CaNi2O5 in Pmmn, No. 59, Pt dopant on a Ni site, sublattice concentration 1/8 by PBEsol -> density of states within about 0.4 eV of the Fermi level 0.528 states/eV per atom, spin polarisation near the Fermi level -11.82 %, net spin moment of the cell 5.32 μB, largest spin moment on one atom 0.628 μB
Ba3Au4Al4 in I-42m, No. 121, neutral Al vacancy, periodic cell with 33 atoms by r²SCAN -> density of states within about 0.4 eV of the Fermi level 0.568 states/eV per atom
V6Cr5Al in C2/m by r²SCAN -> density of states within about 0.4 eV of the Fermi level 0.889 states/eV per atom
C11b Cr2Al in I4/mmm, Be substituting for Al, 1 in 9 by LAK -> density of states within about 0.4 eV of the Fermi level 0.683 states/eV per atom
Sr2InRh3Sn4 in P-4m2, No. 115 by r²SCAN -> density of states within about 0.4 eV of the Fermi level 0.573 states/eV per atom
ZnCr2Te4 in Fd-3m, No. 227, neutral interstitial Zn, periodic cell with 28 atoms by r²SCAN -> density of states within about 0.4 eV of the Fermi level 0.247 states/eV per atom, spin polarisation near the Fermi level 91.23 %, net spin moment of the cell 25.96 μB, largest spin moment on one atom 3.548 μB
TaSn2 in I4/mcm by r²SCAN -> density of states within about 0.4 eV of the Fermi level 0.528 states/eV per atom
TaCoCuAl in P4mm, No. 99, Au dopant on a Co site, sublattice concentration 1/8 by HSE06 -> density of states within about 0.4 eV of the Fermi level 0.424 states/eV per atom
Hf3Zr2CN4 in C2/m, No. 12, Pb dopant on a Zr site, sublattice concentration 1/6 by r2SCAN+rVV10 -> density of states within about 0.4 eV of the Fermi level 0.258 states/eV per atom
LaVO3 in R-3c by WC (remark: not the ground state) -> density of states within about 0.4 eV of the Fermi level 0.470 states/eV per atom, spin polarisation near the Fermi level 91.29 %, largest spin moment on one atom 1.709 μB [lab value: LaVO3 (distorted perovskite): ordered moment 1.3 μB (for V, 4.2 K, neutron diffraction)]
Nb2WVS8 in Pmm2, No. 25, neutral vanadium-on-Nb antisite defect (site 1 of 2), periodic cell with 24 atoms by SCAN+rVV10 -> density of states within about 0.4 eV of the Fermi level 0.352 states/eV per atom, spin polarisation near the Fermi level -10.40 %, net spin moment of the cell 3.948 μB, largest spin moment on one atom 1.416 μB
HfNbPtS6 in P3m1, No. 156, neutral Pt-on-S antisite defect (site 6 of 6), periodic cell with 36 atoms by LDA -> density of states within about 0.4 eV of the Fermi level 0.304 states/eV per atom
MgMo2O5 in Cmcm, No. 63 by r2SCAN+D3(BJ)-ATM (remark: doubtful: the cell's symmetry or starting geometry may have kept it from a lower structure) -> density of states within about 0.4 eV of the Fermi level 0.455 states/eV per atom
TiSi2NbC4 in P3m1, neutral Nb-on-Ti antisite, 32-atom cell by PBEsol -> density of states within about 0.4 eV of the Fermi level 0.307 states/eV per atom
Ca2AgPdZn in C2/c by HSE06 -> density of states within about 0.4 eV of the Fermi level 0.411 states/eV per atom, energy of mixing from Ca2Pd2Zn and Ca2Ag2Zn in the Immm structure 12.04 meV/atom
AsP2S6 in P-31m, No. 162 by HSE06+D3(BJ) -> density of states within about 0.4 eV of the Fermi level 0.268 states/eV per atom
MoPt6Ni5 in Cmmm, No. 65, neutral Pt-on-Ni antisite defect (site 3 of 3), periodic cell with 36 atoms by r²SCAN -> density of states within about 0.4 eV of the Fermi level 0.930 states/eV per atom, spin polarisation near the Fermi level -40.67 %, net spin moment of the cell 12.21 μB, largest spin moment on one atom 0.899 μB
Mo2WPt6Ni3 in Cmmm, No. 65 by PBEsol -> density of states within about 0.4 eV of the Fermi level 1.096 states/eV per atom
W2Mo2Co in P1, No. 1 by PBEsol -> density of states within about 0.4 eV of the Fermi level 0.991 states/eV per atom, spin polarisation near the Fermi level -11.71 %, largest spin moment on one atom 1.248 μB
Hf5C3Sn2 in C2/m, No. 12, Si dopant on a C site (site 2 of 2), sublattice concentration 1/9 by r²SCAN -> density of states within about 0.4 eV of the Fermi level 0.272 states/eV per atom
Cr2Ta2C3 in P-1, No. 2 by HSE06 -> density of states within about 0.4 eV of the Fermi level 0.283 states/eV per atom
Sr3HfV2O9 in P-3m1, neutral Sr vacancy (site 1 of 2), 30-atom cell by r²SCAN -> density of states within about 0.4 eV of the Fermi level 0.184 states/eV per atom, spin polarisation near the Fermi level 85.64 %, net spin moment of the cell 2 μB, largest spin moment on one atom 0.602 μB
VMoNi14 in Imm2, No. 44 by LDA (VWN) -> density of states within about 0.4 eV of the Fermi level 1.488 states/eV per atom
YPd8Cu4 in C2/m, No. 12 by r²SCAN -> density of states within about 0.4 eV of the Fermi level 0.752 states/eV per atom
HfTaAg in P4/nmm, No. 129, Mo dopant on a Ta site, sublattice concentration 1/8 by AM05 -> density of states within about 0.4 eV of the Fermi level 0.793 states/eV per atom
PtTaNbS4Se2 in Cm, No. 8 by optB86b-vdW -> density of states within about 0.4 eV of the Fermi level 0.165 states/eV per atom
BaAu11Zn in P-1, No. 2 by SOGGA -> density of states within about 0.4 eV of the Fermi level 0.290 states/eV per atom
V7Ru in Im-3m, Nb substituting for V (next to 8 V), 1 in 28 by PBEsol -> density of states within about 0.4 eV of the Fermi level 1.258 states/eV per atom
Mg2HfZrRh2Ga2 in P-4m2, No. 115 by rSCAN -> density of states within about 0.4 eV of the Fermi level 0.421 states/eV per atom
YZrSb in I4/mmm, Pb substituting for Sb, 1 in 10 by r²SCAN -> density of states within about 0.4 eV of the Fermi level 0.927 states/eV per atom
YZrPSe in R3m, No. 160, neutral interstitial Se, periodic cell with 28 atoms by PBEsol -> density of states within about 0.4 eV of the Fermi level 0.347 states/eV per atom
Cr3GaC2 in P63/mmc, No. 194, neutral C vacancy, periodic cell with 48 atoms by r2SCAN+rVV10 -> density of states within about 0.4 eV of the Fermi level 0.498 states/eV per atom, spin polarisation near the Fermi level 42.19 %, net spin moment of the cell 40.56 μB, largest spin moment on one atom 2.405 μB